Computed values

aqueous cleavage of the Si-H bond of Si(AsH2)(SiH3)(OH)-H (a cluster model of silicon with arsenic) by F⁻, 3 further explicit waters, etchant at 1 mol/L, associative path by ωB97M-V/C-PCM//B3LYP-D4 (remark: this method missed its lab check) -> Δ‡G at 25 °C (greatest increase from the reactants or any preceding local minimum) 79.7 kJ mol⁻¹, log10 of the per-bond transition state theory rate in s⁻¹ at 25 °C in 1 M etchant -1.2
the aqueous cleavage of the Si-N bond of SiH2(NH2)-NHSiH3 (a cluster model of hydrogen-rich nitride or polysilazane) by OH⁻, 3 further explicit waters, etchant at 1 mol/L, associative path by ωB97M-V/C-PCM//B3LYP-D4 (remark: this method missed its lab check; ωB97M-V's Si-N barriers are far below those from measured etch rates) -> Δ‡G at 25 °C (greatest increase from the reactants or any preceding local minimum) 47.1 kJ mol⁻¹, log10 of the per-bond transition state theory rate in s⁻¹ at 25 °C in 1 M etchant 4.6
reaction of Ge(OH)3-OH with the HF2⁻ ion in water that breaks the Ge-O bond, 3 further explicit waters, etchant at 1 mol/L, associative path by ωB97M-V/C-PCM//B3LYP-D4 (remark: this method missed its lab check) -> Δ‡G at 25 °C (greatest increase from the reactants or any preceding local minimum) 18.9 kJ mol⁻¹, log10 of the per-bond transition state theory rate in s⁻¹ at 25 °C in 1 M etchant 9.5
the aqueous cleavage of the Si-N bond of SiF3-NHSiH3 (a cluster model of silicon nitride) by water (helped by NH3), 3 further explicit waters, etchant at 1 mol/L, associative path by r2SCAN-D4/SMD//B3LYP-D4 (remark: this method missed its lab check; ωB97M-V's Si-N barriers are far below those from measured etch rates) -> Δ‡G at 25 °C (greatest increase from the reactants or any preceding local minimum) 25.8 kJ mol⁻¹, log10 of the per-bond transition state theory rate in s⁻¹ at 25 °C in 1 M etchant 8.3
reaction of the silicon oxynitride model cluster Si(NH2)2(OH)-OSiH3 with HF and H3O⁺ in water to break the Si–O bond, 3 further explicit waters, etchant at 1 mol/L, its parts already together, associative path by ωB97M-V/SMD//B3LYP-D4 (remark: this method missed its lab check; probably overstates the barrier, as another protonated group would leave first) -> Δ‡G at 25 °C (greatest increase from the reactants or any preceding local minimum) 34.6 kJ mol⁻¹, base-10 logarithm of the per-bond Eyring rate in s⁻¹ at 25 °C and a pre-associated etchant concentration of 1 mol L⁻¹ 6.7
aqueous-phase reaction SiH(GeH3)2-SiH3 + H2O (Si–Si cleavage, SiGe cluster model), 3 further explicit waters, in pure water, direct path with no adduct by ωB97M-V/C-PCM//B3LYP-D4 (remark: this method missed its lab check) -> Δ‡G at 25 °C (greatest increase from the reactants or any preceding local minimum) 159.9 kJ mol⁻¹, log10 of the Eyring rate constant per bond (s⁻¹) in pure water at 25 °C -15.2
Cl⁻-induced In–O bond scission in the In2O3 model cluster In(OH)2(H2O)-OIn(OH)2(H2O) in water, 3 further explicit waters, etchant at 1 mol/L, a path on which the metal first binds the new group by PBE0-D3(BJ)/SMD//B3LYP-D4 (remark: this method missed its lab check; the metal has fewer neighbors than in many solids, so may react far more easily than its film; the metal may hold too few waters; ωB97M-V's barriers on metals are below measured ones; forms with a further bridge, which can be much lower, were left out) -> Δ‡G at 25 °C (greatest increase from the reactants or any preceding local minimum) 34.7 kJ mol⁻¹, log10 of the per-bond transition state theory rate in s⁻¹ at 25 °C in 1 M etchant 6.7
the aqueous cleavage of the Si-Br bond of Si(SiH3)3-Br (a cluster model of silicon after a halogen's etch) by water, 3 further explicit waters, in pure water, an alternative to the lowest path found, direct path with no adduct by r2SCAN-D4/SMD//B3LYP-D4 (remark: this method missed its lab check; rough, as a constrained structure stands in for a saddle) -> Δ‡G at 25 °C (greatest increase from the reactants or any preceding local minimum) 32.4 kJ mol⁻¹
aqueous cleavage of the Ge-Ge bond of Ge(GeH3)(OH)2-GeH3 (a cluster model of germanium) by acid hydrolysis with H3O⁺, 3 further explicit waters, etchant at 1 mol/L, an alternative to the lowest path found, associative path by PBE0-D3(BJ)/SMD//B3LYP-D4 (remark: this method missed its lab check; probably too high, as the hydronium must stay beside the bond; ωB97M-V's barriers for Ge and SiGe are far above those from measured etch rates) -> Δ‡G at 25 °C (greatest increase from the reactants or any preceding local minimum) 172.9 kJ mol⁻¹
acid-hydrolytic rupture of the Si–N linkage of Si(NHSiH3)(OH)2-NHSiH3 (a molecular model of silicon nitride) by H3O⁺ in aqueous media, 3 further explicit waters, etchant at 1 mol/L, an alternative to the lowest path found, associative path by ωB97M-V/SMD//B3LYP-D4 (remark: this method missed its lab check; ωB97M-V's Si-N barriers are far below those from measured etch rates) -> Δ‡G at 25 °C (greatest increase from the reactants or any preceding local minimum) 47.9 kJ mol⁻¹
the aqueous cleavage of the Si-N bond of Si(OH)3-N(SiH3)2 (a cluster model of silicon nitride) by NH2OH (by its O), 3 further explicit waters, etchant at 1 mol/L, associative path by ωB97M-V/SMD//B3LYP-D4 (remark: this method missed its lab check; ωB97M-V's Si-N barriers are far below those from measured etch rates) -> Δ‡G at 25 °C (greatest increase from the reactants or any preceding local minimum) 83.1 kJ mol⁻¹, log10 of the per-bond transition state theory rate in s⁻¹ at 25 °C in 1 M etchant -1.8, log10 of the dilute-limit bimolecular TST rate constant per bond in M⁻¹ s⁻¹ at 25 °C -1.8
breaking of the silicon-hydrogen bond in Si(GeH3)2F-H (a molecular model of SiGe) by the F⁻ ion in water, 3 further explicit waters, etchant at 1 mol/L, associative path by ωB97M-V/SMD//B3LYP-D4 (remark: this method missed its lab check) -> Δ‡G at 25 °C (greatest increase from the reactants or any preceding local minimum) 97.6 kJ mol⁻¹, log10 of the per-bond transition state theory rate in s⁻¹ at 25 °C in 1 M etchant -4.3, log10 of the dilute-limit bimolecular TST rate constant per bond in M⁻¹ s⁻¹ at 25 °C -4.3
aqueous-phase Si–N bond scission by HF + H3O⁺ in the SiCN model cluster Si(NH2)3-N(CH3)2, 3 further explicit waters, etchant at 1 mol/L, its parts already together, an alternative to the lowest path found, associative path by r2SCAN-D4/SMD//B3LYP-D4 (remark: this method missed its lab check; ωB97M-V's Si-N barriers are far below those from measured etch rates) -> Δ‡G at 25 °C (greatest increase from the reactants or any preceding local minimum) 44.6 kJ mol⁻¹
aqueous cleavage of the Si-O bond of Si(OH)3-OGe(OH)3 (a cluster model of SiGe's oxide) by water (helped by H3PO4), 3 further explicit waters, etchant at 1 mol/L, an alternative to the lowest path found, associative path by r2SCAN-D4/SMD//B3LYP-D4 (remark: this method missed its lab check) -> Δ‡G at 25 °C (greatest increase from the reactants or any preceding local minimum) 66.0 kJ mol⁻¹
hydrolysis of the Si–O bond in the SiO2 cluster model Si(OH)F2-OSiH3 by H2O in aqueous solution, 3 further explicit waters, in pure water, associative path by r2SCAN-D4/SMD//B3LYP-D4 (remark: this method missed its lab check) -> Δ‡G at 25 °C (greatest increase from the reactants or any preceding local minimum) 37.7 kJ mol⁻¹, log10 of the Eyring rate constant per bond (s⁻¹) in pure water at 25 °C 6.2
Si–N bond cleavage by HF at Si(OH)2-NH in the Si(OH)2NH(SiH2NH) ring (silicon nitride cluster model) in aqueous solution, 3 further explicit waters, etchant at 1 mol/L, direct path with no adduct by r2SCAN-D4/SMD//B3LYP-D4 (remark: this method missed its lab check; ωB97M-V's Si-N barriers are far below those from measured etch rates) -> ΔG‡(25 °C, largest rise from reactants or any earlier minimum, incl. off-path) 54.8 kJ mol⁻¹, log10 of the per-bond transition state theory rate in s⁻¹ at 25 °C in 1 M etchant 3.2
gallium silicate wet-etch step in which aqueous HF2⁻ cleaves the Ga–O bond of the model cluster [Ga(OH)3-OSi(OH)3]⁻, 3 further explicit waters, etchant at 1 mol/L, a path on which the metal first binds the new group by PBE0-D3(BJ)/SMD//B3LYP-D4 (remark: this method missed its lab check; continuum solvation is poor at so high a charge; the metal has fewer neighbors than in many solids, so may react far more easily than its film; the metal may hold too few waters; ωB97M-V's barriers on metals are below measured ones; forms with a further bridge, which can be much lower, were left out) -> Δ‡G at 25 °C (greatest increase from the reactants or any preceding local minimum) 43.3 kJ mol⁻¹, log10 of the per-bond transition state theory rate in s⁻¹ at 25 °C in 1 M etchant 5.2
silicon nitride wet-etch step in which water, aided by H3PO4, cleaves the Si-N bond of the model cluster Si(NH2)3-NHSiH3 in aqueous solution, 3 further explicit waters, etchant at 1 mol/L, a second alternative to the lowest path found, associative path by r2SCAN-D4/SMD//B3LYP-D4 (remark: this method missed its lab check; ωB97M-V's Si-N barriers are far below those from measured etch rates) -> Δ‡G at 25 °C (greatest increase from the reactants or any preceding local minimum) 71.6 kJ mol⁻¹
the aqueous cleavage of the Si-Ge bond of Si(OH)3-GeH3 (a cluster model of SiGe) by F⁻, 3 further explicit waters, etchant at 1 mol/L, associative path by LC-ωPBE-D3(BJ)/SMD//B3LYP-D4 (remark: this method missed its lab check; ωB97M-V's barriers for Ge and SiGe are far above those from measured etch rates) -> Δ‡G at 25 °C (greatest increase from the reactants or any preceding local minimum) 54.4 kJ mol⁻¹, log10 of the per-bond transition state theory rate in s⁻¹ at 25 °C in 1 M etchant 3.3
aqueous cleavage of the Si-O bond of Si(OSiH3)2(SiH3)-OSiH3 (a cluster model of silicon's native oxide) by water (helped by H3PO4), 3 further explicit waters, etchant at 1 mol/L, direct path with no adduct by PBE0-D3(BJ)/SMD//B3LYP-D4 (remark: this method missed its lab check) -> Δ‡G at 25 °C (greatest increase from the reactants or any preceding local minimum) 95.9 kJ mol⁻¹, log10 of the per-bond transition state theory rate in s⁻¹ at 25 °C in 1 M etchant -4.0
oxidation by aqueous H2O2 of the Si–Si bond in silicon modeled as a Si(OH)3–SiH3 cluster, 1 further explicit water, etchant at 1 mol/L, an alternative to the lowest path found, one-step oxidation by PBE0-D3(BJ)/SMD//B3LYP-D4 (remark: this method missed its lab check) -> Δ‡G at 25 °C (greatest increase from the reactants or any preceding local minimum) 116.8 kJ mol⁻¹
the aqueous cleavage of the P-O bond of PO(OH)2-OPO(OH)2 (a cluster model of phosphosilicate glass) by HF2⁻, 3 further explicit waters, etchant at 1 mol/L, associative path by ωB97M-V/SMD//B3LYP-D4 (remark: this method missed its lab check) -> Δ‡G at 25 °C (greatest increase from the reactants or any preceding local minimum) 84.1 kJ mol⁻¹, log10 of the per-bond transition state theory rate in s⁻¹ at 25 °C in 1 M etchant -1.9, log10 of the dilute-limit bimolecular TST rate constant per bond in M⁻¹ s⁻¹ at 25 °C 6.5
aqueous cleavage of the Si-N bond of Si(NH2)2F-NHSiH3 (a cluster model of silicon nitride) by water (helped by acetic acid), 3 further explicit waters, etchant at 1 mol/L, associative path by ωB97M-V/C-PCM//B3LYP-D4 (remark: this method missed its lab check; probably overstates the barrier, as another protonated group would leave first; ωB97M-V's Si-N barriers are far below those from measured etch rates) -> ΔG‡(25 °C, largest rise from reactants or any earlier minimum, incl. off-path) 42.3 kJ mol⁻¹, log10 of the per-bond transition state theory rate in s⁻¹ at 25 °C in 1 M etchant 5.4
Ge-H scission by H2O (aq., GeH(SiH3)F-H cluster for SiGe), 3 further explicit waters, in pure water, associative path by ωB97M-V/C-PCM//B3LYP-D4 (remark: this method missed its lab check; ωB97M-V's barriers for Ge and SiGe are far above those from measured etch rates) -> Δ‡G at 25 °C (greatest increase from the reactants or any preceding local minimum) 142.4 kJ mol⁻¹, log10 of the Eyring rate constant per bond (s⁻¹) in pure water at 25 °C -12.2
the aqueous cleavage of the Si-F bond of Si(OSiH3)3-F (a cluster model of fluorinated SiO2) by water (helped by H3PO4), 3 further explicit waters, etchant at 1 mol/L, associative path by ωB97M-V/SMD//B3LYP-D4 (remark: this method missed its lab check) -> Δ‡G at 25 °C (greatest increase from the reactants or any preceding local minimum) 71.5 kJ mol⁻¹, log10 of the per-bond transition state theory rate in s⁻¹ at 25 °C in 1 M etchant 0.3, log10 of the dilute-limit bimolecular TST rate constant per bond in M⁻¹ s⁻¹ at 25 °C 0.3
aqueous cleavage of the Si-H bond of Si(OSiH3)3-H (a cluster model of silicon's native oxide) by water (helped by F⁻), 3 further explicit waters, etchant at 1 mol/L, associative path by r2SCAN-D4/SMD//B3LYP-D4 (remark: this method missed its lab check) -> Δ‡G at 25 °C (greatest increase from the reactants or any preceding local minimum) 71.2 kJ mol⁻¹, log10 of the per-bond transition state theory rate in s⁻¹ at 25 °C in 1 M etchant 0.3
Si–H bond scission by NH2O⁻(aq) in the Si(OSiH3)3–H cluster representing the native oxide of Si, 3 further explicit waters, etchant at 1 mol/L, an alternative to the lowest path found, associative path by LC-ωPBE-D3(BJ)/SMD//B3LYP-D4 (remark: this method missed its lab check) -> Δ‡G at 25 °C (greatest increase from the reactants or any preceding local minimum) 61.6 kJ mol⁻¹
aqueous cleavage of the Si-Si bond of SiF-Si across the dimer of a nine-atom cage cut from Si(100) and capped with H (a cluster model of silicon) by water, 3 further explicit waters, in pure water, direct path with no adduct by LC-ωPBE-D3(BJ)/SMD//B3LYP-D4 (remark: this method missed its lab check; a lower path may exist) -> Δ‡G at 25 °C (greatest increase from the reactants or any preceding local minimum) 100.7 kJ mol⁻¹, log10 of the Eyring rate constant per bond (s⁻¹) in pure water at 25 °C -4.8
the aqueous cleavage of the Si-H bond of SiHF2-H by water, 3 further explicit waters, in pure water, associative path by r2SCAN-D4/SMD//B3LYP-D4 (remark: this method missed its lab check) -> Δ‡G at 25 °C (greatest increase from the reactants or any preceding local minimum) 45.4 kJ mol⁻¹, log10 of the Eyring rate constant per bond (s⁻¹) in pure water at 25 °C 4.8
reaction of HF with SiF3–SnH3 (model compound for SiGeSn) that cleaves the Si–Sn linkage in aqueous solution, 3 further explicit waters, etchant at 1 mol/L, associative path by ωB97M-V/C-PCM//B3LYP-D4 (remark: this method missed its lab check) -> Δ‡G at 25 °C (greatest increase from the reactants or any preceding local minimum) 66.5 kJ mol⁻¹, log10 of the per-bond transition state theory rate in s⁻¹ at 25 °C in 1 M etchant 1.1
aqueous oxidation of the Si-Si bond of Si(OH)3-SiH3 (a cluster model of silicon) by H2O2 with F⁻, 3 further explicit waters, etchant at 1 mol/L, its parts already together, multistep oxidation by DLPNO-CCSD(T)/CBS//B3LYP-D4 plus ωB97M-V/SMD solvation (remark: this method missed its lab check) -> Δ‡G at 25 °C (greatest increase from the reactants or any preceding local minimum) 68.9 kJ mol⁻¹, base-10 logarithm of the per-bond Eyring rate in s⁻¹ at 25 °C and a pre-associated etchant concentration of 1 mol L⁻¹ 0.7
the aqueous cleavage of the Si-C bond of SiF3-CH3 (a cluster model of a low-k organosilicate) by F⁻, 2 further explicit waters, etchant at 1 mol/L, an alternative to the lowest path found, associative path by LC-ωPBE-D3(BJ)/SMD//B3LYP-D4 (remark: this method missed its lab check; rough, as a constrained structure stands in for a saddle) -> Δ‡G at 25 °C (greatest increase from the reactants or any preceding local minimum) 129.7 kJ mol⁻¹